Computed values

HSE06 predicts that Sr2CdAsSb in Cmc21 (+0.5% biaxial strain in the (010) plane) has a volume of 31.8 Å³ per atom. HSE06 predicts that K4ZnSb2 in R-3m has a volume of 43.5 Å³ per atom. r²SCAN gives RuCu2Al2 in P3m1 a volume of 14.4 Å³ per atom. PET-OMat-S (machine-learned potential) gives cubic manganese hexafluorozirconate (biaxial ε∥ = -0.5%, (001) plane) a volume of 17.9 Å³ per atom.